Task: estimate the LAK on r²SCAN geometries result for a Ga atom (bonded to 4 O; 3.25 Å from the defect) at an O vacancy holding one H (charge -1; as H on metal; the missing O was bonded to 1 In and 2 Ga; nearest metals Ga at 1.7 Å, In at 1.8 Å, Ga at 2.2 Å, Ga at 3.2 Å and Ga at 3.3 Å) in amorphous indium gallium oxide with an atomic In:Ga ratio of 1:5 (remark: such values missed their lab check; a learned potential made the glass; metals trap two of the electrons, and in HSE06 such forms are almost never as stable as charge +1).
Answer: ⁷¹Ga C_Q 11.7 MHz

Q: What does LAK with a full core hole on r²SCAN geometries give for an O atom (neighbours Ga at 1.88 Å (which has 5 O), Ga at 2.02 Å (6 O), In at 2.17 Å (6 O), In at 2.33 Å (6 O); 2.68 Å from the defect) at an O vacancy (charge +2; the missing O was bonded to 1 In and 2 Ga; nearest metals Ga at 2.1 Å, In at 2.1 Å, Ga at 2.2 Å, Ga at 2.6 Å and Ga at 3.4 Å) in amorphous indium gallium oxide with an atomic In:Ga ratio of 1:2 (spectrum broadened by 1 eV, photon energies calibrated using the experimental ZnO peak) (remark: not checked against measurements; a learned potential made the glass; includes a lasting rearrangement of the glass)?
A: The σ$_{peak}$ (O K-edge absorption, 1st of 4 peaks) is 1.13 Mb, the O K-edge XAS peak cross-section (peak 2 of 4) is 0.59 Mb, the O K-edge absorption cross section at the 3rd of 4 peaks is 0.62 Mb and the O K-edge XAS intensity at the top of peak 4 of 4 (as a cross section) is 0.35 Mb.

Task: estimate the RPBE//rev-vdW-DF2 result for the dissociation of adsorbed CFO into adsorbed CO and F on Ir(100) (remark: not checked against measurements).
Answer: ΔE$_{r}$ (each adsorbed species calculated separately) -0.81 eV

Q: What does harmonic transition-state theory on optB88-vdW//rev-vdW-DF2 give for the reaction Ru(CH2CHCH2)2(cod)* + H* → Ru(CH2CHCH2)(cod)* + CH3CHCH2* on Ru(0001) precovered with 10.1 H per nm² (1.59 nm² cell, cod: 1,5-cyclooctadiene) (remark: the same calculation in rev-vdW-DF2 missed its lab check on clean surfaces' barriers; the search may have missed a lower arrangement of the layer; only an estimate, as no saddle converged; may be too fast, as any rise to the separated fragments isn't counted)?
A: The log10 of the forward rate constant in site⁻¹ s⁻¹ at 200 °C and unit coverages is 1.2, the log10 of the forward rate constant in site⁻¹ s⁻¹ at 300 °C and unit coverages is 3.5 and the log10 of the forward rate constant in site⁻¹ s⁻¹ at 400 °C and unit coverages is 5.1.

Q: What does r²SCAN ΔSCF give for a defect pair of La incorporated on the Hf sublattice and a H interstitial defect in HfZrO$_{4}$ (space group Pc, no. 7) (polar orthorhombic phase, Hf and Zr in alternate (001) planes, charge -2, atom: Zr with 7 O at 2.01 to 2.29 Å and 1 H at 2.02 Å, 2.0 Å from the defect) (remark: such values missed their lab check, which had only other elements)?
A: The Zr 3d BE shift vs. pristine crystal is -0.66 eV, the initial-state term of ΔE$_{B}$(Zr 3d) (defective minus perfect crystal) is -0.51 eV and the final-state contribution to the Zr 3d core-level shift relative to the perfect crystal is -0.15 eV.

Task: estimate the rev-vdW-DF2//r²SCAN+rVV10 result for the etch step (*Ge)GeI3 + I2(g) → *GeI + GeI4(g) (I2 breaking the last Ge-Ge back bond; once the site has reacted with 2 HI) on Ge(111) with one H bonded to every outermost Ge atom (1.25 nm² slab cell) (remark: not checked against measurements).
Answer: adsorption energy of the reactant in the initial state, negative when bound -0.61 eV and reaction energy from the separated reactants to the separated products -0.91 eV

Q: What does RPBE on r²SCAN+rVV10 geometries give for a shorted capacitor of wurtzite Al0.67Sc0.33N (0001) between Ti-ended TiN(111) electrodes (8 cation planes thick, ordered alloy with zigzag chains of the rarer cation, rock-salt TiN strained to fit the film, abrupt single-domain model, with 1 N removed and 1 O added for each outermost cation at its top interface, polarized away from the top interface) (remark: not checked against measurements; the electrode is strained by up to 5.6%)?
A: The out-of-plane electric field in the film (negative when opposite to the polarization) is 3.7 MV/cm.

Task: estimate the r²SCAN with a full core hole result for an O atom (neighbours Zn at 1.94 Å (which has 4 O), Zn at 2.00 Å (4 O), Zn at 2.09 Å (5 O), In at 2.17 Å (5 O)) in amorphous indium zinc oxide with an atomic In:Zn ratio of 1:5 (pristine, quenched model 2, 1 eV broadening, energies calibrated against the measured ZnO peak) (remark: such values missed their lab check; a learned potential made the glass).
Answer: X-ray absorption onset E$_{onset}$ at the O K edge (0.25 Mb criterion) 531.57 eV, normalized first moment of the O K-edge XAS spectrum over 528–548 eV 538.72 eV, photon energy of the 1st of 4 absorption maxima at the oxygen K edge 533.1 eV, energy of the 2nd of 4 peaks in the O K-edge XANES 537.4 eV, E$_{peak}$ (O K-edge absorption, peak 3 of 4) 541.2 eV and position of the 4th of 4 absorption peaks at the O K edge 543.2 eV

Task: estimate the PBE0-D3(BJ)//ωB97X-D3(BJ) result for the gas-phase dissociation Zr(SiH3)(NMe2)3 → Zr(NMe2)3 + SiH3 (remark: not checked against measurements).
Answer: bond dissociation energy at 0 K 2.82 eV

Task: estimate the HSE06-D3(BJ)//r²SCAN+rVV10 with a ωB97M-V cluster correction result for the etch step (*O)2SiF2 + NF3(g) → (*O)SiF3 + *ONF2 (NF3 breaking the Si-O back bond) on a-SiO$_{2}$ surface at a coverage of 4.1 F nm⁻² (at the Si atom initially bonded to two F (1.56, 1.58 Å) and two O (1.60, 1.61 Å), 1.61 Å bond cleaved, 1.45 nm² surface cell) (remark: not checked against measurements; one patch of a glass that a learned potential made; one site of one small amorphous model; the surface is metastable, as it has a lower form).
Answer: energy of adsorption before reaction (negative = favourable) -0.20 eV and ΔE (separated reactants → product) -0.25 eV

Q: What does HSE06 (relaxed in HSE06) + transition-state theory with r²SCAN prefactors give for amorphous indium gallium zinc oxide (In:Ga:Zn = 2:3:1 in atomic ratio) with interstitial hydrogen (174-atom supercell, sample 5) (remark: a learned potential made the glass; the activation energy is too high, to judge by measurements)?
A: The log10(D [cm²/s]) (q = +1, T = 100 °C) is -22.0.

Q: What does r²SCAN+rVV10 give for Sc/Mo co-substituted Pca2₁ HfO$_{2}$ (Sc on 12.5% of cation sites, Mo on 6.25% of cation sites) (zero stress, single Hf$_{26}$Sc$_{4}$Mo$_{2}$O$_{64}$ SQS, homogeneous polarization switching via the tetragonal phase) (remark: the tetragonal structure is distorted)?
A: The average anion displacement relative to the cations is 0.539 angstrom and the Z* of an anion averaged over its travel is -1.93 e.

Task: estimate the r2SCAN result for a Ga atom (bonded to 4 O; 2.07 Å from the defect) at an O vacancy (charge +2; the missing O was bonded to 2 Ga and 2 Zn; nearest metals Ga at 2.1 Å, Zn at 2.2 Å, Zn at 2.4 Å, Ga at 2.4 Å and Zn at 3.2 Å) in a-In–Ga–Zn–O with cation ratio In:Ga:Zn = 2:1:3 (remark: such values missed their lab check; a learned potential made the glass).
Answer: ⁷¹Ga C_Q 32.3 MHz and η$_{Q}$ 0.63

Q: What does r²SCAN on r²SCAN+rVV10 geometries give for an N atom (in C11H24N3Zr; bonded to H, 2 C and Zr; donating an H bond to O) of reacted ZrCp(NMe2)3 (turned into C11H24N3Zr (with H from the slab, on Hf and O)) on hydroxylated monoclinic HfO$_{2}$(001) surface (7.6 bridging OH/nm²) (adsorbed at an areal density of 0.95/nm²) (remark: other products may be lower)?
A: The ground-state QTAIM charge of N is -1.21 e, the Bader charge of N with the core hole (hole charge included) is -1.19 e and the Bader electrons gained by the adsorbate upon core-hole creation (overestimates the charge transfer) is 0.15.

Task: estimate the r2SCAN result for As on In's site at the P core of the 90° Shockley partial in InP (space group F-43m) (Burgers vector 1/6⟨112⟩, line along ⟨110⟩, glide plane (111), core structure: glide set, with the double-period reconstruction, one defect per 16.7 Å of line).
Answer: d$_{min}$(As–X) in bulk, X = any neighboring atom, charge state +1 2.47 angstrom, q_Löwdin(As), bulk, defect charge +1 0.35 e and Hirshfeld magnetic moment of As in the bulk in charge state +1 0.09 μ_B

Q: What does ωB97X-D3(BJ) give for gaseous Hf(OSi(CH3)(OSiH3)2)(MeCp)(CH3)2?
A: The electric dipole magnitude is 1.10 D.

Task: estimate the ωB97X-D3(BJ) result for the gas-phase protolysis Ru(C2H5)Cp(CO)2 + CH3CH2OH → Ru(CH3CH2O)Cp(CO)2 + C2H6.
Answer: entropy of reaction at 298 K and 1 bar -20.7 J/(mol K) and vibrational zero-point term in Δ$_{r}$H -3.6 kJ/mol

Q: What does PBE0-D3(BJ) on r²SCAN+rVV10 geometries give for the reaction Si-N + HCl → Si-Cl + H-N of one molecule with one Si-N bond in non-crystalline Si$_{4}$O$_{5}$N$_{2}$ (a single 1.71 Å bond taken as typical, Si under attack has 1 Si–O and 3 Si–N bonds, leaving N bridges 3 Si with angles of 113° and 119° to the attacked bond) (remark: not checked against measurements; a learned potential made the glass)?
A: The energy of the molecular precursor state relative to the gas-phase molecule plus the empty glass is 0.05 eV.

Task: estimate the HSE06 result for an O vacancy with 2 N in place of 2 O beside it near the interface of Al2O3 on cation-terminated In0.5Ga0.5As(001) (0.1 Å below interface 1 on the In$_{0.5}$Ga$_{0.5}$As side, top Al$_{2}$O$_{3}$/cation-terminated In$_{0.5}$Ga$_{0.5}$As(001) interface) (remark: one site in one model; one charge is only metastable; this method missed its lab check).
Answer: defect transition level (+2/+1) above E$_{V}$ of In$_{0.5}$Ga$_{0.5}$As -0.58 eV, defect transition level (+2/0) above E$_{V}$ of In$_{0.5}$Ga$_{0.5}$As -0.62 eV, defect transition level (+1/0) above E$_{V}$ of In$_{0.5}$Ga$_{0.5}$As -0.66 eV and defect transition level (0/-1) above E$_{V}$ of In$_{0.5}$Ga$_{0.5}$As 0.64 eV

Task: estimate the r²SCAN+rVV10//rev-vdW-DF2 result for the decomposition of chemisorbed or physisorbed CHCHCCHC to surface-bound CHCHCCC and H on Co/Si-terminated CoSi$_{2}$(110) (remark: not checked against measurements).
Answer: ΔE$_{r}$ (each adsorbed species calculated separately) 0.42 eV

Q: What does G0W0@ωB97X-D3(BJ)//ωB97X-D3(BJ) give for gaseous WI3 (name: tungsten triiodide) (remark: not checked against measurements)?
A: The E$_{B}$ of occupied level 1 (numbered from the HOMO, degenerate levels grouped) is 7.9 eV, the E$_{B}$ of occupied level 2 (numbered from the HOMO, degenerate levels grouped) is 9.0 eV, the E$_{B}$ of occupied level 3 (numbered from the HOMO, degenerate levels grouped) is 9.8 eV, the E$_{B}$ of occupied level 4 (numbered from the HOMO, degenerate levels grouped) is 10.3 eV, the E$_{B}$ of occupied level 5 (numbered from the HOMO, degenerate levels grouped) is 10.3 eV and the E$_{B}$ of occupied level 6 (numbered from the HOMO, degenerate levels grouped) is 10.6 eV.

Task: estimate the rev-vdW-DF2 result for the Pd_Ir defect 2.3 Å beneath the Al/Ir-terminated (110) surface of IrAl (remark: this method missed its lab check on pure metals).
Answer: formation energy of substitutional Pd on the Ir site (referenced to the elemental solids) 0.01 eV and energy change on moving the impurity to this site from an equivalent site 4.4 Å below the surface -0.36 eV

Task: estimate the HSE06 result for substitutional defect F_Te in an unsupported 2H-MoTe$_{2}$ sheet one monolayer thick (remark: such sites, shapes and spins missed their lab check).
Answer: d$_{NN}$(F–Mo), q = -2 2.13 angstrom and net Bader charge of F in the -2 charge state -0.76 e

Task: estimate the ωB97X-V result for the reactant complex of the gas-phase protolysis Ni(acac)2 + (CH3)3CNH2 → Ni((CH3)3CNH)(acac) + Hacac (triplet; Hacac: acetylacetone (enol), acac: acetylacetonate).
Answer: H-O internuclear distance for the bond formed in going from reactants to products 2.74 angstrom and Mayer bond order of the new H–O bond made by the reaction 0.00